We ran r²SCAN+rVV10 on RbZnIBr₂ in P2₁/m and found that its formation energy relative to the convex hull is 43 meV atom⁻¹, its energy of cohesion is 2.68 eV atom⁻¹, its ρ_calc is 3.97 g/cm3 and its heat of formation with spin-orbit effects included is -1.290 eV atom⁻¹.